DFT results

aluminium nitride, Sc-B pair (ScAl–BAl), charge +1, Cs symmetry, local vibrational mode: the highest of 2, mainly a stretch of N-B | r2SCAN | ¹¹B→¹⁰B isotope shift of the harmonic frequency for the defect's B atom: 32.0 cm⁻¹ | harmonic wavenumber shift Δν for ¹⁵N-for-¹⁴N substitution at one nitrogen atom 1.48 Å from the defect's boron: -9.0 cm⁻¹
zinc(II) oxide, Si-N pair (SiZn–NO), charge +1, Cs symmetry, local vibrational mode: the 8th highest of 10, in a phonon gap | r2SCAN (remark: its lab check passed, but had no case like this) | ²⁸Si→³⁰Si isotope shift of the harmonic frequency for the defect's Si atom: -0.6 cm⁻¹ | ν_harm(¹⁵N) − ν_harm(¹⁴N) for isotopic substitution of the defect N: -0.9 cm⁻¹ | harmonic wavenumber shift Δν for ¹⁸O-for-¹⁶O substitution at one oxygen atom 1.69 Å from the defect's silicon: -9.1 cm⁻¹
3C-carborundum, C-C pair (CSi–CSi), 3C polytype, charge +2, Cs symmetry, local vibrational mode: the 2nd highest of 6 | r2SCAN (remark: the structure may be metastable in r2SCAN; may lie within the host's longitudinal optical band) | Δω_harm (¹²C→¹³C at both defect C atoms): -20.5 cm⁻¹
diamond-cubic Ge (Fd-3m), Si on Ge's site next to interstitial F, at the measured lattice, charge +1, C1 symmetry, local vibrational mode: the highest of 4, shared by the defect's Si and F | r2SCAN | ²⁸Si→³⁰Si isotope shift of the harmonic frequency for the defect's Si atom: -7.4 cm⁻¹